Computed values

a calculation of effective masses (r2SCAN on HSE06's structure, without spin-orbit coupling) predicts that Ag2CO3 in P21/m has a hole mass in the lightest direction of 0.85 mₑ, a holes' distance to the next band at their edge of 1.34 eV, a least vertical distance from the electrons' band to the next, near its edge, in r2SCAN of 1.60 eV, a holes' least distance to the next band, among the states near their edge of 0.81 eV, a distance from the electrons' edge to the other spin's of 0.00 eV and a distance from the holes' edge to the other spin's of 0.00 eV.
a calculation of effective masses (r2SCAN on HSE06+D3's structure, without spin-orbit coupling) gives tetragonal Br2 Se1 Zn2 in P-4m2, no. 115 a hole mass in the lightest direction of 0.69 mₑ, a holes' distance to the next band at their edge of 0.00 eV, an electrons' least distance to the next band, among the states near their edge of 0.87 eV and a holes' least distance to the next band, among the states near their edge of 0.00 eV.
a calculation of effective masses (r2SCAN on HSE06's structure, without spin-orbit coupling) gives trigonal Na1 O4 Sc1 Zn2 in P-3m1, no. 164 a hole mass in the lightest direction of 1.27 mₑ, a hole mass in the heaviest direction of 11.45 mₑ, a holes' distance to the next band at their edge of 0.00 eV, an electrons' least distance to the next band, among the states near their edge of 1.23 eV and a holes' least distance to the next band, among the states near their edge of 0.00 eV.
a calculation of effective masses (r2SCAN on HSE06's structure, without spin-orbit coupling) predicts that KBeP in P4/nmm has a hole mass in the lightest direction of 0.32 mₑ, a hole mass in the heaviest direction of 20.53 mₑ, a holes' distance to the next band at their edge of 0.00 eV, an electrons' least distance to the next band, among the states near their edge of 0.02 eV, a holes' least distance to the next band, among the states near their edge of 0.00 eV and a mean mass of the heavier carrier in r2SCAN of 0.48 mₑ.